DFT results

r²SCAN+rVV10 gives Pd4Te3 (space group R-3m, #166) an E_f of -0.30 eV per atom.
r²SCAN+U+rVV10 predicts that Co(OH)3 (space group P1, #1) has an E_f of -1.12 eV per atom. In the lab, Co(OH)3 (phase not stated) shows a formation enthalpy of -171.3 kcal/mol, or -1.061 eV/atom (298 K, precipitated).
r²SCAN+rVV10 predicts that Y(CN2)I (space group P21/m, #11) has an E_f of -1.07 eV per atom.
GGA-PBE gives RbZnAs (space group P63/mmc, #194) an E_f of -0.45 eV per atom.
HSEsol gives Mg2ZnP2 (space group Cm, #8) an E_f of -0.61 eV per atom.
r²SCAN gives rutile nickelous fluoride (space group P42/mnm, #136) an E_f of -2.26 eV per atom. In the lab, it shows a formation enthalpy of -159.5 kcal/mol (298 K).
r²SCAN+D4 gives PtTeCl (space group P21/c) (no spin) an E_f of -0.50 eV per atom.
HSE gives LBO (space group Pna21, #33) an E_f of -2.48 eV per atom. Experimentally, LiB3O5 (orthorhombic, Pna21) has a formation enthalpy of -2335.9 kJ/mol (298 K).
r²SCAN predicts that Tm3SiC (space group Cmcm, #63) has an E_f of -0.66 eV per atom.
GGA-PBE gives MnCoAs (space group P-62m, #189) an E_f of -0.23 eV per atom.
r²SCAN+rVV10 gives TlBa2InS4 (space group Ama2, #40) an E_f of -1.55 eV per atom.
r²SCAN+U gives Yb2VO4 (space group P42/ncm, #138) an E_f of -3.19 eV per atom.
r²SCAN+U gives LiCrVO3 (space group C2/m, #12) an E_f of -2.31 eV per atom.
HSE predicts that BaAgSeF (space group Cmme, #67) has an E_f of -2.18 eV per atom.
DFT-LDA predicts that WMoNi2Ir2 (space group P21/m, #11) has an E_f of -0.21 eV per atom.
r²SCAN gives strontium tetrafluoroberyllate (space group I41/amd, #141) an E_f of -3.90 eV per atom.